cubic Cs$_2$SiF$_6$(110) (Fm$\bar{3}$m, cubic), 6.3 Å thin film / DFT (LDA) / electron affinity χ: 1.51 eV